With mBJ, we obtain for W₂MoS₃Se₃ (Cm, #8) (under biaxial strain of -1.6% in the (001) plane) a computed band gap of 0.93 eV.
Calculations on Sr₂ZrTiO₆ (Fm3̄m, #225) with SCAN yield a mean electron effective mass of 0.66 electron masses.
Calculations on CoPdGeSi (P4mm) with GGA-PBEsol yield a density of 8.354 g/cm³, a mean distance to the nearest neighbour of 2.380 Å, a lattice constant a of 3.242 Å, a lattice constant c of 5.033 Å and a mean distance from the Pd site to its 12 nearest neighbours of 2.741 Å.
Calculations on TiRuNi₂Si₈ (P2/m, #10) with r²SCAN yield a shortest distance from Ru to its first shell of neighbours of 2.481 Å and a longest distance from Ru to its first shell of neighbours of 2.670 Å.
Calculations on RuIr3O8 (R-3) with vdW-DF2 yield a volume of 10.6 Å³ per atom.
With r2SCAN+D3(BJ)-ATM, we obtain for SbGaSe₂Te (R3m, #160) a volume of 26.1 Å³ per atom.
Calculations on HfV2O6 (C222) with vdW-DF-C09 yield a density of states within about 0.2 eV of the Fermi level of 0.253 states/eV per atom, a spin polarisation near the Fermi level of 90.55 % and a largest spin moment on one atom of 0.919 μB.
Calculations on ScGaN2 (P4/mmm) with GGA-PBE yield a formation energy of -0.88 eV per atom.